Computed values

We ran DFT (PBEsol) on EuLa2O4I in P4/mmm and found that its enthalpy of formation is -3.08 eV/atom.